formula, space group, case, functional, result
MoVSn2Se8, P2/m, at 2 GPa, rev-vdW-DF2, longest distance from V to its first shell of neighbours 2.510 Å; change in volume -4.286 %
vanadium tantalum selenide VTaSe4, #65, uniaxial [001] strain of -0.75%, GGA-PBE, longest distance from V to its first shell of neighbours 2.603 Å; mean transverse strain 0.218 %
hafnium vanadium oxide HfVO4, #65, uniaxial [001] strain of +2.25%, GGA-PBEsol, longest distance from V to its first shell of neighbours 1.983 Å; mean transverse strain -0.825 %
YVCoAu, Amm2, -, GGA-PBE, longest distance from V to its first shell of neighbours 2.249 Å